Calculated properties

aqueous-phase reaction of HF with SiH(SiH₃)₂-SiH₃ (Si cluster model) that breaks the Si-Si bond, with 2 extra water molecules treated explicitly, 1 mol L⁻¹ etchant, direct pathway involving no adduct by ωB97M-V/C-PCM//B3LYP-D4 (remark: this method missed its lab check) => Gibbs free energy of activation ΔG‡ at 25 °C for the greatest climb from the reactants or any previously reached minimum 151.4 kJ mol⁻¹, decadic logarithm of the Eyring–Polanyi rate per bond in s⁻¹ at 25 °C with etchant at 1 mol dm⁻³ -13.7
MnCl₂(101̄4) surface, reaction Mn(C2H5)* + Cl* → Mn vacancy + MnCl(C2H5)(g) at a top Mn atom (originally bonded to 5 Cl), lateral cell area of 1.58 nm² by RPBE//r²SCAN+rVV10 (remark: not checked against measurements) => ΔE_des of the etch product 0.47 eV
bare Cu(111), C atom (in C11H10Co2O5; bonded to O and Co, and to Cu of the surface; C-O 1.16 Å, C-Co 1.76 Å, C-surface Cu 2.19 Å; one of 2 alike) of the adsorbed product of the step CCTBA → CO* + C11H10Co2O5* (CCTBA dissociates at its Co-C bond), coverage 1.14 per nm² by r²SCAN+rVV10 (remark: the product may have lower forms) => z coordinate relative to the highest non-hydrogen atom of the slab without adsorbate 2.3 Å
short-circuited metal-ferroelectric-metal capacitor with (001)-oriented Pca21 ZrO₂ and IrAl(110) electrodes, 8 cation planes thick, CsCl-type IrAl strained to fit the film, abrupt single-domain model, polarization counted from cubic fluorite, polarized from bottom to top, with one O moved from the film's outermost layer into the electrode at the bottom interface, one per 80 Å², neutral cell by PBEsol with a finer k-mesh on r²SCAN+rVV10 geometries (remark: the same calculation in r2SCAN+rVV10 missed its lab check; an electrode reconstructed) => energy to transfer that O atom into the electrode 2.26 eV